- HfMgN₄Sr₃ [Pnna, #52]: DFT-HSE06 computed Eg 2.60 eV